TS for the abstraction AlH(CH3)2 + CH3 → Al(CH3)2 + CH4 in the gas phase, on the S = 1/2 spin surface by ωB97X-D3(BJ) → magnitude of the imaginary frequency 1204 cm-1, Al-C distance (additional bond between the two reactants) 2.24 Å, Al-C Mayer bond order (additional bond between the two reactants) 0.53, total Hirshfeld charge on the first reactant's atoms -0.02 e, net spin population on the first reactant's atoms 0.63
the transition state of the gas-phase reaction Ru(tmm)(CO)2 + Si(OH)(CH3)(OSiH3)2 → RuH(OSi(CH3)(OSiH3)2)(tmm)(CO)2, singlet path; second reactant: a molecular model of a silanol beside a methyl; surface modeled: a low-k organosilicate; tmm: trimethylenemethane by ωB97X-D3(BJ) → magnitude of the imaginary frequency 929 cm-1, C-H distance (additional bond between the two reactants) 1.86 Å, C-H Mayer bond order (additional bond between the two reactants) 0.17, total Hirshfeld charge on the first reactant's atoms 0.32 e
transition-state structure for vapor-phase formation of H2O and Si(OSiH3)3(NHC6H5) from C6H5NH2 and Si(OH)(OSiH3)3, singlet path; second reactant: a molecular model of a lone silanol; surface modeled: silica by ωB97X-D3(BJ) → magnitude of the imaginary frequency 1203 cm-1, total Hirshfeld charge on the first reactant's atoms 0.22 e
the transition state of the gas-phase oxidative addition MoCp(CO)(NO) + H2 → MoH2Cp(CO)(NO), quintet path, step 2 of 2 by ωB97X-D3(BJ) → magnitude of the imaginary frequency 593 cm-1, total Hirshfeld charge on the first reactant's atoms 0.10 e, net spin population on the first reactant's atoms 3.92
the transition state of the gas-phase reaction WCl5 + Si(NH2)(OSiH3)3 → W(NH2)Cl4 + SiCl(OSiH3)3, doublet path; second reactant: a molecular model of an amino group on oxide; surface modeled: silicon oxynitride by ωB97X-D3(BJ) → magnitude of the imaginary frequency 217 cm-1, total Hirshfeld charge on the first reactant's atoms 0.00 e, net spin population on the first reactant's atoms 1.00
transition state of the gas-phase ligand exchange Ir(acac)(CO)2 + Al(CH3)2Cl → IrCl(CO)2 + Al(acac)(CH3)2, singlet path, step 1 of 2; acac: acetylacetonate by ωB97X-D3(BJ) → magnitude of the imaginary frequency 66 cm-1, total Hirshfeld charge on the first reactant's atoms 0.19 e
the transition state of the gas-phase ligand exchange SiF4 + SiH2Cl2 → SiClF3 + SiH2ClF, singlet path by ωB97X-D3(BJ) → magnitude of the imaginary frequency 184 cm-1, total Hirshfeld charge on the first reactant's atoms -0.15 e
gas-phase abstraction TS for ZrF4 + H → ZrF3 + HF, on the S = 1/2 spin surface by ωB97X-D3(BJ) → magnitude of the imaginary frequency 728 cm-1, Zr-H distance (additional bond between the two reactants) 2.09 Å, Zr-H Mayer bond order (additional bond between the two reactants) 0.53, total Hirshfeld charge on the first reactant's atoms -0.09 e, net spin population on the first reactant's atoms 0.74